Computed values

With HSE06, we obtain for Zn2Al2SiGeO8F2 [No. 5] a calculated band gap of 5.19 eV.